Simulation summary

AgCd<sub>2</sub>GaS<sub>4</sub> in I-42m by r2SCAN → hole effective mass (harmonic mean over directions) 0.549 mₑ